DFT results

When Bi$_3$O$_5$ (C2/m) is calculated with DFT (r2SCAN), the dip position in the reflection spectrum is 670 nm and the dip reflectivity R$_{dip}$ is 15 %.
We ran DFT (r2SCAN) on NiAgZn2 (R-3m) and found that its dip position in the reflection spectrum is 540 nm and its dip reflectivity R$_{dip}$ is 51 %.
We ran DFT (r2SCAN) on Ga$_4$Pt$_2$Y$_3$ (C2/m) and found that its dip position in the reflection spectrum is 390 nm and its dip reflectivity R$_{dip}$ is 41 %.
When ZnNiSrBa (R3m) is calculated with r²SCAN+rVV10, the dip position in the reflection spectrum is 460 nm and the dip reflectivity R$_{dip}$ is 51 %.
We ran DFT (r2SCAN) on Al$_3$PdSc$_3$Ge$_2$ (P$\bar{6}$2m) and found that its dip position in the reflection spectrum is 400 nm and its dip reflectivity R$_{dip}$ is 45 %.
When RhRu$_2$YB$_2$ (Cmmm) is calculated with DFT (r2SCAN), the dip position in the reflection spectrum is 580 nm and the dip reflectivity R$_{dip}$ is 42 %.
We ran DFT (r2SCAN) on Zr$_2$HfYP$_4$ (P2/m) and found that its dip position in the reflection spectrum is 560 nm and its dip reflectivity R$_{dip}$ is 33 %.
When Ni2MnSi (Fm-3m) is calculated with DFT (r2SCAN), the dip position in the reflection spectrum is 650 nm and the dip reflectivity R$_{dip}$ is 33 %.
When FeMnTi$_2$ (P4/mmm) is calculated with DFT (r2SCAN), the dip position in the reflection spectrum is 560 nm and the dip reflectivity R$_{dip}$ is 46 %.
When AuCaSb (P6$_3$/mmc) is calculated with DFT (r2SCAN), the dip position in the reflection spectrum is 460 nm and the dip reflectivity R$_{dip}$ is 47 %.
When Cu$_5$Mg (C2/m) is calculated with DFT (r2SCAN), the dip position in the reflection spectrum is 400 nm and the dip reflectivity R$_{dip}$ is 43 %.
We ran DFT (r2SCAN) on Cu$_2$Pt$_3$Ti (Cmmm) and found that its dip position in the reflection spectrum is 630 nm and its dip reflectivity R$_{dip}$ is 56 %.